triclinic C₈H₁₀N₂O₆ [P1, no. 1] (-2.4% strain applied along the [100] axis) was studied in r2SCAN+D3(BJ), where its energy relative to the unstrained structure equals 0.278 meV per atom and its longitudinal stress in uniaxial tension (+) or compression (−) equals -0.403 GPa. Within EAM (force field), TaW3Cu2 [Cmmm] (+1.5% uniaxial strain along [010]) (remark: doubtful: it relaxed to a cell whose proportions differ from the given one's by over 8%) is found to have an energy relative to the unstrained structure of 2.755 meV per atom and a longitudinal stress in uniaxial tension (+) or compression (−) of 3.825 GPa. Within SevenNet-0+D3(BJ) (machine-learned potential), BaAs2O6 [C2/c] (-0.75% uniaxial strain along [001]) is found to have an energy relative to the unstrained structure of 0.282 meV per atom and a longitudinal stress in uniaxial tension (+) or compression (−) of -0.834 GPa. trigonal SnGe₂SeTe₂ [P3̄m1, no. 164] (+3% biaxial strain parallel to (112̄0)) was studied in PET-MAD-S 1.6 (machine-learned potential), where its energy relative to the unstrained structure equals 13.02 meV per atom and its ⟨σ_∥⟩ (tension positive) equals 2.448 GPa. Within rev-vdW-DF2, monoclinic ZrTeSe₄ [C2/m, no. 12] (+1.5% biaxial strain parallel to (100)) is found to have an energy relative to the unstrained structure of 3.836 meV per atom and a ⟨σ_∥⟩ (tension positive) of 1.541 GPa. Within WC, SiSn [P63mc] (+2% biaxial strain in the (0001) plane) is found to have an energy relative to the unstrained structure of 9.277 meV per atom and a ⟨σ_∥⟩ (tension positive) of 2.561 GPa. Within r2SCAN+rVV10, orthorhombic ScHSSe [Cmc2₁, no. 36] ((010) plane strained biaxially by +3%, remaining dimensions unchanged) is found to have an energy relative to the unstrained structure of 13.30 meV per atom and a ⟨σ_∥⟩ (tension positive) of 3.140 GPa. tetragonal Ba₂Cu₄Sn₃Bi [P4̄m2, no. 115] (-1% biaxial strain parallel to (100)) was studied in HSE06, where its energy relative to the unstrained structure equals 1.630 meV per atom and its ⟨σ_∥⟩ (tension positive) equals -1.038 GPa. SiGe7 [P-4m2] (+1.5% uniaxial strain along [001]) was studied in AM05, where its energy relative to the unstrained structure equals 1.517 meV per atom and its longitudinal stress in uniaxial tension (+) or compression (−) equals 1.448 GPa. Within PET-OMat-S (machine-learned potential), monoclinic Y₆ScInN₈ [P2/m, no. 10] (+0.8% strain applied along the [100] axis) is found to have an energy relative to the unstrained structure of 0.717 meV per atom and a longitudinal stress in uniaxial tension (+) or compression (−) of 2.022 GPa. Within SevenNet-l3i5+D3(BJ) (machine-learned potential), CaSiF6 [R-3] (-2% uniaxial strain along [0001]) (remark: doubtful: this method may have relaxed the cell to another structure than the given one) is found to have an energy relative to the unstrained structure of 9.326 meV per atom and a longitudinal stress in uniaxial tension (+) or compression (−) of -0.366 GPa. cubic Ba₂UMnS₆ [Fm3̄m, no. 225] (+1.5% strain applied along the [110] axis) was studied in SevenNet-0 (machine-learned potential), where its energy relative to the unstrained structure equals 0.986 meV per atom and its longitudinal stress in uniaxial tension (+) or compression (−) equals 0.844 GPa.